DFT results

1. HfZr₂N(112̄0) surface [R3̄m, #166], 8.0 Å thin film: PBEsol work function 3.17 eV
2. LaPtGa2, (001) film, about 9 Å thick (on the ordered crystal's own axes), with In for the outermost Ga: r²SCAN work function 4.19 eV
3. LaPd₆Te₂(100) surface [I4mm, #107], 4.1 Å thin film: r²SCAN work function 4.00 eV
4. Sc₄CS₃(100) surface [I4/mmm, #139], 5.0 Å thin film: HISS work function 2.71 eV